When monoclinic ordered Cd0.5Hg0.5BiAs [Pm, monoclinic] is calculated with optB86b-vdW, the electronic density of states near the Fermi level (within about 0.2 eV) is 0.360 states/eV per atom.
We ran DFT-LDA on δ-WN [P-6m2] (+2% biaxial strain in the (10-10) plane) and found that its electronic density of states near the Fermi level (within about 0.2 eV) is 0.510 states/eV per atom, its average vF is 7.161 10⁵ m/s, its E(ε) − E(0) is 20.87 meV atom⁻¹ and its average in-plane normal stress (+ tensile, − compressive) is 16.30 GPa.
We ran r2SCAN meta-GGA on orthorhombic YPb2 intermetallic [Cmcm, orthorhombic] (biaxially strained by +1.5% in the (100) plane) (remark: doubtful) and found that its electronic density of states near the Fermi level (within about 0.2 eV) is 0.431 states/eV per atom.
We ran DFT-LDA on trigonal ordered Sr0.5Ca0.5PdGa [P-3m1, trigonal] and found that its electronic density of states near the Fermi level (within about 0.2 eV) is 0.611 states/eV per atom.
We ran r2SCAN meta-GGA on Nb3Co2Cu [P-3m1] (+1% uniaxial strain along [11-20]) and found that its electronic density of states near the Fermi level (within about 0.2 eV) is 0.821 states/eV per atom, its E(ε) − E(0) is 0.920 meV atom⁻¹ and its uniaxial stress σ (positive in tension) is 1.992 GPa.
When Mn2Fe2Ni [I4mm] (+0.5% uniaxial strain along [001]) is calculated with r2SCAN+rVV10, the electronic density of states near the Fermi level (within about 0.2 eV) is 0.594 states/eV per atom, the spin polarization near the Fermi level is -52.19 % and the maximum local spin moment is 3.848 Bohr magnetons.
When Cd3Sb2 [P-3m1] is calculated with GGA-PBEsol, the electronic density of states near the Fermi level (within about 0.2 eV) is 0.336 states/eV per atom, the GH is 10.99 GPa, the Young's modulus E in the Hill approximation is 30.73 GPa, the elastic stiffness coefficient c11 is 63.99 GPa, the elastic stiffness coefficient c12 is 52.82 GPa and the elastic stiffness coefficient c13 is 34.80 GPa.
We ran r2SCAN+rVV10 on tetragonal TaMnIr2 intermetallic [I-4m2, tetragonal] (remark: not the ground state) and found that its electronic density of states near the Fermi level (within about 0.2 eV) is 0.791 states/eV per atom, its average vF is 2.994 10⁵ m/s, its spin polarization near the Fermi level is 24.83 % and its maximum local spin moment is 3.505 Bohr magnetons.
We ran GGA-PBEsol on cubic NbWV4 intermetallic [F-43m, cubic] and found that its electronic density of states near the Fermi level (within about 0.2 eV) is 0.516 states/eV per atom, its GH is 83.43 GPa, its Young's modulus E in the Hill approximation is 222.9 GPa, its elastic stiffness coefficient c11 is 334.4 GPa, its elastic stiffness coefficient c12 is 171.9 GPa and its elastic stiffness coefficient c44 is 84.92 GPa.
We ran HSE06 hybrid DFT on W2NiAl3 [R-3m] (-3% uniaxial strain along [0001]) and found that its electronic density of states near the Fermi level (within about 0.2 eV) is 0.277 states/eV per atom, its E(ε) − E(0) is 17.84 meV atom⁻¹ and its uniaxial stress σ (positive in tension) is -14.35 GPa.
We ran r2SCAN meta-GGA on rhombohedral MgFeF6 (magnesium iron fluoride) [R-3, rhombohedral] (biaxially strained by +1.6% in the (0001) plane) (remark: doubtful: two programs disagree under PBEsol) and found that its electronic density of states near the Fermi level (within about 0.2 eV) is 0.590 states/eV per atom and its spin polarization near the Fermi level is 100 %.
When cubic Ti3AuN (titanium gold nitride) [Pm-3m, cubic] (biaxially strained by +2% in the (001) plane) is calculated with r2SCAN meta-GGA, the electronic density of states near the Fermi level (within about 0.2 eV) is 0.596 states/eV per atom, the spin polarization near the Fermi level is 45.51 %, the maximum local spin moment is 0.310 Bohr magnetons, the E(ε) − E(0) is 7.652 meV atom⁻¹ and the average in-plane normal stress (+ tensile, − compressive) is 5.665 GPa.